First-principles data

Crystal & Symmetry & Case & measured & Functional & Remark & Formation energy [eV per atom] \\
\hline
Bi2TeSSe & - & atomically thin sheet & - & GGA-PBEsol & - & -0.3 \\
ordered SnS0.5Se1.5 & Pm & - & - & PBE+D2 & doubtful: it includes the strain energy of another functional's geometry & -0.4 \\
LaIr3 & R-3m & - & - & rev-vdW-DF2 & - & -0.5 \\
α-SnCsBr3 & - & - & - & GGA-PBEsol & - & -1.4 \\
Sn2CGe & P3m1 & - & - & SevenNet-l3i5 (machine-learned potential) & - & 0.6 \\
vanadium cobalt tin silicide V4Co4Sn3Si & P-43m & - & - & GGA-PBE & - & -0.2 \\
cesium potassium tantalum chloride Cs3KTa2Cl12 & P-4m2 & - & - & GGA-PBE & - & -1.7 \\
BaAsBr & Cc & - & - & PET-OMat-S (machine-learned potential) & - & -1.0 \\
ε-Ni3N & - & - & - & GGA-PBE & - & 0.0 \\
HfGeSi4N8 & I-4 & - & - & r²SCAN & doubtful: it includes the strain energy of another functional's geometry & -1.0 \\
HfZrBr4Cl2 & C2/m & - & - & rVV10 & doubtful: it includes the strain energy of another functional's geometry & -1.7 \\
Sc3BiSe2Te4 & - & atomically thin sheet & - & DFT-LDA & doubtful: it includes the strain energy of another functional's geometry & -1.0 \\
CdMgHg2STe3 & Pm & - & - & MACE-MPA-0 (machine-learned potential) & - & -0.4 \\
Hf2ZrSi3O12 & P1 & - & - & revPBE & doubtful: it includes the strain energy of another functional's geometry & -2.8 \\
SnHfS2Se2 & Cm & - & - & SevenNet-0 (machine-learned potential) & doubtful: it includes the strain energy of another functional's geometry & -0.9 \\
Ni2CoSiGe5 & Imm2 & - & - & MACE-MPA-0 (machine-learned potential) & - & -0.2 \\
indium aluminum gallium arsenide In4AlGaAs6 & Cm & - & - & GGA-PBE & doubtful: it includes the strain energy of another functional's geometry & -0.3 \\
zinc-blende AlP & F-43m & - & formation enthalpy = -164.4 kJ/mol (cubic, 298 K) & DFT-LDA & - & -0.6 \\
BAs & P63/mmc & - & - & r²SCAN & doubtful: it includes the strain energy of another functional's geometry & 0.3 \\
magnesium indium aluminum oxide MgInAlO4 & R3m & - & - & GGA-PBEsol & - & -2.5 \\
intermetallic MnFePdNi & Pmm2 & - & - & PET-OMat-S (machine-learned potential) & - & 0.0 \\
monoclinic ZrO2 & - & - & formation enthalpy = -263.04 kcal/mol (α, monoclinic, single crystal, 298.15 K) & r²SCAN+rVV10 & doubtful: it includes the strain energy of another functional's geometry & -3.9 \\
lanthanum bismuth aluminum oxide La2BiAlO6 & R-3 & - & - & SevenNet-0 (machine-learned potential) & - & -2.7 \\
Cd6Se3Te2S & Cm & - & - & PET-OMAD-S (machine-learned potential) & - & -0.5 \\
Hf2ZrTiO8 & I-4 & - & - & GGA-PBE & - & -3.4 \\
Pt3TeSe3S2 & R3 & - & - & r²SCAN & doubtful: it includes the strain energy of another functional's geometry & -0.4 \\
NbSe2 & P63/mmc & sheet, 1 layer & - & PBE+D3(BJ) & - & -0.7 \\
ordered Hf0.5Zr0.5Fe2 & P-6m2 & - & - & RPBE & doubtful: it includes the strain energy of another functional's geometry & -0.2 \\
ordered PdSe1.25S0.75 & R3 & - & - & PET-OMAD-S (machine-learned potential) & - & -0.3 \\
gadolinium chloride GdCl3 & P63/m & - & formation enthalpy = -1005.6 kJ/mol & MACE-MPA-0 (machine-learned potential) & - & -2.4 \\
Sc5InN6 & P-3m1 & - & - & GGA-PBEsol & - & -1.7 \\
Zn6Sr3Sb5As & P31m & - & - & PET-OMAD-S (machine-learned potential) & - & -0.5 \\